{"compound": "Be₃Cu₈O₁₆Zn", "space_group": "P4̄m2", "method": "DFT (r2SCAN)", "B0 [GPa]": 198}
{"compound": "BaCoO₄Pt", "space_group": "P1̄", "method": "r2SCAN+U", "formation enthalpy [eV atom⁻¹]": -1.57}
{"compound": "AlDy₂FrO₅", "space_group": "Pnma", "method": "DFT (r2SCAN)", "remark": "4f levels left out", "calculated direct gap Eg^dir [eV]": 3.92}
{"compound": "Co2Mn2VO6(PO4)", "space_group": "C2", "method": "r2SCAN+U", "stabilization energy of the best altermagnetic state over the best non-altermagnetic state [meV per magnetic atom]": -9.3}